Calculated properties

Calculations on NbPtS3Se in P3m1 with DFT-LDA (remark: doubtful: it includes the strain energy of another functional's geometry) yield a ΔEf of -0.6 eV per atom.
Calculations on ordered In0.5Ga0.25Al0.25P in Pm, #6 (-1% uniaxial strain along [010]) with PET-OMAD-S (machine-learned potential) yield a V/N of 23 Å^3/atom.
Calculations on Be2SrP2 in I4/mmm, #139 with PET-OMat-S (machine-learned potential) yield a ΔEf of -0.7 eV per atom.
With DFT-LDA, we obtain for HfZr3CN3 in Amm2, #38 a density of states within about 0.2 eV of the Fermi energy of 0.281 states/eV per atom.